Simulation summary

Q: What does r2SCAN+rVV10 give for Cs2LiIrCl6 in P-3m1?
A: The shortest Ir–Cl bond length is 2.37 Å, the shortest Li–Cl bond length is 2.51 Å and the shortest Cs–Cl bond length is 3.56 Å.

Q: What does r2SCAN+U give for Pb4MnSb3O13 in Cm?
A: The magnetization M is 0.0 μB per atom.

Q: What does r2SCAN meta-GGA give for Cu$_{3}$Pt$_{9}$B$_{5}$ in P-62m?
A: The imaginary dielectric function ε$_{2}$ (interband only) at 0.5 eV is 39, the imaginary dielectric function ε$_{2}$ (interband only) at 0.75 eV is 46, the imaginary dielectric function ε$_{2}$ (interband only) at 1 eV is 49, the imaginary dielectric function ε$_{2}$ (interband only) at 1.25 eV is 50, the imaginary dielectric function ε$_{2}$ (interband only) at 1.5 eV is 29 and the imaginary dielectric function ε$_{2}$ (interband only) at 2 eV is 20.

Task: estimate the r2SCAN meta-GGA result for NiCe$_{4}$OS$_{6}$ in P6$_{3}$mc.
Answer: magnetization M 0.2 μB per atom